First-principles data

compound  case  method  intrinsic atomic orbital charge on Mo [e]  intrinsic atomic orbital charge on the C2HO4 ligand [e]  intrinsic atomic orbital charge on the C2H2O4 ligand [e]  intrinsic atomic orbital charge on the C2O4 ligand [e]  mean intrinsic atomic orbital charge per oxo ligand [e]  intrinsic atomic orbital charge on the most positive H [e]
MoO₂(C₂HO₄)(C₂H₂O₄)(C₂O₄)⁻ (aq)  distorted octahedral, singlet, ligand bound by 4 carboxyl O, protonated at carboxyl O ×3; ligand, in any protonation state: oxalate  ωB97M-V/SMD//B3LYP-D4 with no outer waters  1.89  -0.58  0.02  -1.25  -0.54  0.445